Computed values

[MACE-MPA-0 (machine-learned potential)] AcLa (space group P4/mmm) (remark: doubtful: the cell and its end members may not have kept one structure): alloy formation energy referenced to the Fm-3m phases of actinium and lanthanum = 7.195 meV per atom